Simulation summary

Ca₂Pd₆InB (#12) by r²SCAN → DOS(EF) 0.34 per eV per atom
La₃SnTe₂ (#71) by r²SCAN+rVV10 → DOS(EF) 0.37 per eV per atom
Ta₄Ni₃Te₁₆ (#12) by r²SCAN+rVV10 → DOS(EF) 0.22 per eV per atom
ScFe₃C (#221) by r²SCAN → DOS(EF) 0.68 per eV per atom